Simulation summary

At the BEEF-vdW level, Cd3Sb2S4Te2 [R-3m] shows an E_form of -0.39 eV per atom. According to WC, the strontium lanthanum oxide SrLaO4 [#8] (remark: doubtful: the average over energy may be far from the value at the Fermi level itself, and can even change the other way) has a N(E) within ~0.2 eV of E_F of 1.145 states/eV per atom. At the r²SCAN level, Y3AlC [Pm-3m] (remark: doubtful: differences from other cells or methods may come from unequal k-meshes, smearings or other settings) shows a lowest Γ-point phonon frequency excluding acoustic modes (imaginary reported as negative) of 109.1 1/cm. At the r²SCAN+D3(BJ) level, the tungsten hafnium sulfide WHfS4 [#187] shows a lowest Γ-point phonon frequency excluding acoustic modes (imaginary reported as negative) of 21.35 1/cm.